Computed values

(110) ScIrCoGa surface (space group F$\bar{4}$3m), 10.7 Å film | GGA-PBEsol | density of electronic states g(E) within roughly 0.2 eV on either side of the Fermi level 0.588 states/eV per atom | largest atomic spin magnetic moment 0.378 Bohr magnetons